Calculations on fluorine-assisted activation H2* + F* → HF* + H* on Rh(111) precovered with 11.9 F per nm² (slab cell with a surface area of 1.01 nm²) with RPBE//rev-vdW-DF2 (remark: an adsorbed state may be short-lived) yield a reverse activation barrier from the separately adsorbed products of 2.03 eV. Calculations on Sc on Hf's site next to Ta on Hf's site in HfZrO4 in Pc (an ordered alloy, in its lowest form at each charge) with hybrid DFT (HSE06) (remark: the supercell may bias an open shell's anisotropy; not checked against measurements) yield a slope of the formation energy with tensile biaxial strain in the (001) plane (charge -1, Fermi level at the valence band top) of 36 meV/% and a slope of the formation energy with tensile strain under uniaxial stress along [100] (charge -1, Fermi level at the valence band top) of 39 meV/%.